DFT results

Within one-shot HSE06 on r2SCAN+rVV10 orbitals and geometries, an unsupported (110) slab of rutile TiO₂ (space group P42/mnm) containing 4 cation layers (2×1 cell, with 2 × (O replaced by NH) on each face per 38 Å² cell) (remark: not checked against measurements; these methods wrongly put other TiO2 phases below rutile) is found to have an energy relative to the bulk rutile (P42/mnm) phase and free NH3 and H2O at 0 K of 385.9 meV per cation.